Al₂As₄Ba₂Sr (P1̄, triclinic); HSE06 hybrid DFT; calculated max. energy gap near EF 0.793 eV; calculated energy gap between occupied and unoccupied states 0.793 eV
C₂N₂Nb₃Ta₅ (P3m1, trigonal), neutral vacant niobium site (site 2 of 3), 48-atom supercell, referenced to the pure elements; r2SCAN-L (remark: doubtful: it includes the strain energy of another functional's geometry); formation energy E_f 2.9 eV